With PBEsol ΔSCF on r2SCAN+rVV10 geometries, we obtain for a surface Hf atom (bonded to 5 O, and to 2 F of the adsorbate; 1.3 Å below the adsorbate-free surface's top heavy atom) beside reacted ClF3 (split into ClF (on O) and 2 × F (on Hf)) on bare m-HfO₂(1̄11) surface (areal coverage of 0.76 per square nanometer) (remark: its lab check passed, but had no case like this; other products may be lower; less sure for a transition metal in a compound) a core-level Hf 4f7/2 binding-energy shift (relative to the substrate's own line) of 0.26 eV.
With PBEsol ΔSCF on r2SCAN+rVV10 geometries, we obtain for a Hf atom (in Br2HHfO; bonded to O and 2 Br, and to 2 O of the surface) of the adsorbed product of the step O-HfBr3* + H2O → O-HfBr2(OH)* + HBr (earlier: HfBr4 binds at O-H and loses Br as HBr) on α-cristobalite SiO2(101) with 4.9 single silanols per nm² (coverage 0.61 per nm²) (remark: not checked against measurements; the product may have lower forms; less sure for a transition metal in a compound) a core-level Hf 4f7/2 binding-energy shift (relative to Hf bonded to 4 Br in gaseous HfBr4) of -1.34 eV.
Calculations on a Hf atom (bonded to 4 I, and to O of the surface) of intact adsorbed HfI4 on (OH + H)/Si(100)-(2×1) (one pair per dimer, all OH on one side of the row) (areal coverage of 0.85 per square nanometer) with PBEsol ΔSCF on r2SCAN+rVV10 geometries (remark: not checked against measurements; less sure, as electrons probably drifted into a level that the hole pulls down; less sure for a transition metal in a compound) yield a core-level Hf 4f7/2 binding-energy shift (relative to Hf bonded to 4 I in gaseous HfI4) of -1.77 eV.